| crystal | case | method | remark | maximum recoil energy E_r,max of H slab atoms [eV] |
|---|---|---|---|---|
| AlN(0001):NH2(0.75 ML)+NH3(0.25 ML) on top Al atoms | one impact of a neutral 50 eV Ar atom, incident along the normal, on a line that passes 0.88 Å from H 0.5 Å above the top and 0.77 Å from H 0.3 Å above the top, slab at 0 K | r²SCAN molecular dynamics | one trajectory, not a mean | 2.74 |